Calculated properties

Compound, Symmetry, System, Theory, Computed bandgap energy [eV]
tetragonal CuZrGeAs, P4/nmm, "(100) facet, 5.5 Å film", HSE, 0.00
orthorhombic Ga₅AlSr₄, Amm2, -, SG4, 0.00
Ba2NbO4, I4/mmm, -, PBEsol+DMFT, 0.00
Mg7In2, P-31m, "(11-20) surface, 11.0 Å film", HSE, 0.00